DFT results

Task: estimate the r2SCAN on HSE06 geometries result for a pair made of a substitutional Sc impurity at the Mg site and a substitutional Al impurity at the Mg site (Sc_Mg–Al_Mg) in cubic MgO (magnesium oxide) (Fm-3m) (charge +1, spin 1/2, about C2v symmetry, nucleus: Mg with 6 O at 2.08 to 2.35 Å, 2.99 Å from the atom with the most spin, mean of 2 alike) (remark: the isotropic part lacks core polarization).
Answer: A_iso(²⁵Mg) -5.73 MHz and axial component b of the ²⁵Mg hyperfine tensor (A∥ = A_iso + 2b) -0.46 MHz

Task: estimate the r2SCAN on HSE06 geometries result for a pair made of a substitutional Ta impurity at the Hf site and a substitutional Mg impurity at the Hf site (Ta_Hf–Mg_Hf) in baddeleyite-type hafnium oxide (charge -2, spin 1/2, about C1 symmetry, nucleus: Mg with 6 O at 2.04 to 2.26 Å, part of the defect, 3.15 Å from the atom with the most spin) (remark: the isotropic part lacks core polarization).
Answer: A_iso(²⁵Mg) -0.93 MHz and axial component b of the ²⁵Mg hyperfine tensor (A∥ = A_iso + 2b) -0.13 MHz

Task: estimate the PBEsol on HSE06 geometries result for a pair made of a substitutional N impurity at the O site and a substitutional Mg impurity at the Al site (N_O–Mg_Al) in sapphire (alumina) (charge 0, spin 1, about C1 symmetry, nucleus: Mg with 5 O at 1.90 to 2.13 Å and 1 N at 2.30 Å, part of the defect, 2.3 Å from the atom with the most spin) (remark: the isotropic part lacks core polarization).
Answer: A_iso(²⁵Mg) 0.51 MHz and axial component b of the ²⁵Mg hyperfine tensor (A∥ = A_iso + 2b) -0.53 MHz